DFT results

Within DFT (PBEsol), a V_Cl^× center in sylvite (KCl) (32-atom cell, K-rich) is found to have a formation energy of 0.5 eV.

Within WC, a neutral C vacancy (site 3 of 4) in Ta7NbC8 (space group P2/m) (32-atom cell) is found to have a density of states within about 0.4 eV of the Fermi level of 0.332 states/eV per atom.

Within PBEsol0, a V_C^× center (site 3 of 4) in M-carbon (C) (space group C2/m) (32-atom cell) is found to have a net spin moment of the cell of 2 μB and a largest spin moment on one atom of 0.447 μB.

Within DFT (LDA), UCuSb2 (space group P4/nmm) is found to have a volume of 21 Å³ per atom.

Within hybrid DFT (HSE06), CsRbK2Na4Se4 (space group I4mm) is found to have a density of 3.146 g/cm³, a mean distance to the nearest neighbour of 3.109 Å, a lattice constant a of 6.867 Å, a lattice constant c of 15.77 Å, a mean distance from Rb to its 9 nearest neighbours of 3.606 Å and a mean distance from Cs to its 9 nearest neighbours of 3.648 Å.

The (100) surface of Zr3TiN4 (space group I4/mmm) (6.7 Å film) was studied in DFT (r2SCAN), where its surface energy equals 1.5 J/m².

Y3RhPd2InSn2 (space group Cm) was studied in DFT (LDA), where its density of states within about 0.4 eV of the Fermi level equals 0.546 states/eV per atom.

A Cr_Mn center (8-fold site) in VMn2Se3 (space group Pm) (1 in 8) was studied in hybrid DFT (HSE06), where its calculated widest gap near the Fermi level equals 0.587 eV, its calculated gap between filled and empty levels equals 0.587 eV, its net spin moment of the cell equals 1 μB and its largest spin moment on one atom equals 4.129 μB.

Within vdW-DF3-opt2, Au2Ag4In3Sn (space group Amm2) (remark: doubtful: it includes the strain energy of another functional's geometry) is found to have an energy of mixing from AuAg2In2 and AuAg2Sn2 in the I4mm structure of 10.13 meV/atom.

A sheet of SnPt3S2Se6 (space group Pm) (2 layers) was studied in DFT (LDA) (remark: doubtful), where its electron affinity equals 5.1 eV.

The (111) surface of Cu3Zn (space group Pm-3m) (8.4 Å film) was studied in LDA (VWN), where its density of states within about 0.2 eV of the Fermi level equals 0.423 states/eV per atom.

Zr2SbP (space group P63/mmc) was studied in DFT (r2SCAN), where its volume equals 21 Å³ per atom.